{"compound": "Mn3CrWN5", "space_group": "P21", "method": "r²SCAN+rVV10", "calculated band gap [eV]": 0.00}